Calculated properties

When KMgAs (P4/nmm, no. 129) (ε_biax = +3% in the (100) plane, all other strains zero) is calculated with PW91, the frequency of the lowest Γ-point optical mode (negative values denote imaginary frequencies) is 85.01 cm-1. We ran PBEsol on a sheet of WS2 (-1% biaxial strain in its plane) and found that its mean NN distance is 2.394 Å, its out-of-plane distance between the outermost atoms is 3.160 Å, its shortest W nearest-neighbour distance is 2.394 Å and its maximum distance from W to its first-shell neighbors is 2.394 Å. When HfZrGe2O8 (P-4m2, no. 115) (in the HfZrTi2O8 lattice) is calculated with PBEsol, the frequency of the lowest Γ-point optical mode (negative values denote imaginary frequencies) is 60.33 cm-1, the average electronic part of the relative permittivity is 4.380, the long-wavelength refractive index n∞ averaged over polarisation directions is 2.093 and the extraordinary minus ordinary refractive index is 0.015. When Hf2TiCrN4 (P2/m, no. 10) (-1.5% (100) biaxial strain) is calculated with PBE, the lattice parameter a is 5.303 Å, the b-axis lattice constant is 3.093 Å, the unit-cell parameter c is 5.317 Å, the density is 10.37 g cm⁻³, the mean NN distance is 2.155 Å and the shortest Hf nearest-neighbour distance is 2.197 Å. We ran r2SCAN+D3(BJ) on SbBiSe2Te (R3m, no. 160) and found that its mh* (harmonic average over directions) is 0.374 m_0, its G_VRH is 20.55 GPa, its E_Hill is 51.09 GPa, its single-crystal elastic constant C11 is 83.02 GPa and its single-crystal elastic constant C12 is 22.95 GPa. When WMoAl10 (P312) (+1.5% uniaxial strain along [1-100]) is calculated with r2SCAN, the lattice parameter a is 4.916 Å, the unit-cell parameter c is 8.809 Å, the density is 4.995 g cm⁻³, the mean NN distance is 2.734 Å, the shortest Al nearest-neighbour distance is 2.727 Å and the maximum distance from Al to its first-shell neighbors is 2.892 Å. When WZrS3Se (P3m1, no. 156) (in the WMoS3Se lattice) is calculated with LDA (remark: doubtful), the density of states N(E) averaged over approximately EF ± 0.2 eV is 0.237 states/eV per atom. We ran PET-MAD-S 1.6 (machine-learned potential) on InGaSe3 (P63/mmc, no. 194) and found that its formation energy is -0.50 eV/atom. When Ge2HfTiO6 (Fm-3m) is calculated with r2SCAN (remark: doubtful), the mh* (harmonic average over directions) is 1.530 m_0. When Hf2Zr3Se10 (C2/m) (+0.75% uniaxial strain along [010]) is calculated with PET-OMAD-S (machine-learned potential), the mean atomic volume is 21.2 A^3/atom. We ran PET-MAD-S 1.6 (machine-learned potential) on LiYAgP2 (Pmmm) (remark: doubtful: it relaxed to a cell whose proportions differ from the given one's by over 8%) and found that its mean atomic volume is 17.6 A^3/atom. When GeGa2Se2Te2 (I-4m2, no. 119) is calculated with SevenNet-0 (machine-learned potential) (remark: without LO-TO splitting), the ω_max(Γ) is 174 cm-1. We ran r2SCAN on HfZrSi2O8 (Pm, no. 6) and found that its average Si-site bond length (5 nearest neighbors) is 1.732 Å. When a sheet of GeS is calculated with PBE (remark: without LO-TO splitting), the ω_max(Γ) is 334 cm-1. We ran rev-vdW-DF2 on CdGe2I6 (P-3m1, no. 164) (+1% (0001) biaxial strain) and found that its computed band gap is 1.86 eV. When CaMg2Bi2 (P-3m1) is calculated with PBE, the θD^el is 213.1 K.